Computed values

ordered Si1.5Ge0.5Ga [F222, orthorhombic] was studied in r2SCAN, where its mass density equals 4.867 g/cm3, its average nearest-neighbor distance ⟨d_NN⟩ equals 2.534 Å, its cell length a equals 2.769 Å, its cell length b equals 6.852 Å, its c lattice constant equals 21.32 Å and its mean distance d_avg of the 10 nearest atoms from the Ga site equals 2.906 Å.
Within PBEsol, GaCd3N [Pm-3m, cubic] is found to have a mass density of 7.369 g/cm3, an average nearest-neighbor distance ⟨d_NN⟩ of 2.469 Å, a cell length a of 4.561 Å and a mean distance d_avg of the 2 nearest atoms from the Cd site of 2.280 Å.
Within r2SCAN, ZrNb2CN2 [P3m1] is found to have a mass density of 7.707 g/cm3, an average nearest-neighbor distance ⟨d_NN⟩ of 2.227 Å, a cell length a of 3.184 Å, a c lattice constant of 7.780 Å and a mean distance d_avg of the 6 nearest atoms from the Zr site of 2.296 Å.
ordered In0.5Al0.5Sb [P3m1, trigonal] was studied in PBEsol, where its mass density equals 5.070 g/cm3, its average nearest-neighbor distance ⟨d_NN⟩ equals 2.702 Å, its cell length a equals 4.455 Å, its c lattice constant equals 7.342 Å and its mean distance d_avg of the 4 nearest atoms from the Al site equals 2.693 Å.
Al3Sc2Y3N8 [Cm, monoclinic] was studied in r2SCAN, where its mass density equals 4.595 g/cm3, its average nearest-neighbor distance ⟨d_NN⟩ equals 2.011 Å, its cell length a equals 22.28 Å, its cell length b equals 3.240 Å, its c lattice constant equals 5.506 Å and its conventional unit cell angle β equals 91.97 degrees.
Within r2SCAN, LiNb [Pmma, orthorhombic] is found to have a mass density of 4.710 g/cm3, an average nearest-neighbor distance ⟨d_NN⟩ of 2.629 Å, a cell length a of 4.745 Å, a cell length b of 2.675 Å, a c lattice constant of 5.548 Å and a mean distance d_avg of the 12 nearest atoms from the Li site of 2.978 Å.
Cu2AgIn [P-3m1, trigonal] was studied in PBEsol, where its mass density equals 9.270 g/cm3, its average nearest-neighbor distance ⟨d_NN⟩ equals 2.683 Å, its cell length a equals 2.929 Å, its c lattice constant equals 8.435 Å and its mean distance d_avg of the 12 nearest atoms from the In site equals 2.836 Å.
Within PBE, alpha-MnS (remark: not the ground state; doubtful) is found to have a mass density of 4.401 g/cm3, an average nearest-neighbor distance ⟨d_NN⟩ of 2.541 Å and a mean distance d_avg of the 6 nearest atoms from the Mn site of 2.541 Å. Experiment gives it a density of 4.05 g/cm³ (298 K).
Within LDA, YCoTeSe [P3m1] is found to have a mass density of 7.517 g/cm3, an average nearest-neighbor distance ⟨d_NN⟩ of 2.574 Å, a cell length a of 3.755 Å, a c lattice constant of 6.413 Å and a mean distance d_avg of the 7 nearest atoms from the Y site of 2.939 Å.
ordered Zr0.5Hf0.5O2 [P-4m2, tetragonal] was studied in PBEsol, where its mass density equals 8.433 g/cm3, its average nearest-neighbor distance ⟨d_NN⟩ equals 2.062 Å, its cell length a equals 3.568 Å, its c lattice constant equals 5.163 Å and its mean distance d_avg of the 4 nearest atoms from the Hf site equals 2.057 Å.
Within PBE, bcc Sb is found to have a mass density of 7.424 g/cm3, an average nearest-neighbor distance ⟨d_NN⟩ of 3.283 Å, a cell length a of 3.791 Å and a minimum pair distance r_min around Sb sites of 3.283 Å. Experimentally, Sb (R-3m) has a density of 6.62 g/cm³ (as-cast).
NbFeBa2O6 [P4/mmm, tetragonal] (↑↓↑↓ spin stacking of (100) planes) was studied in PBE, where its mass density equals 6.313 g/cm3 and its average nearest-neighbor distance ⟨d_NN⟩ equals 2.157 Å.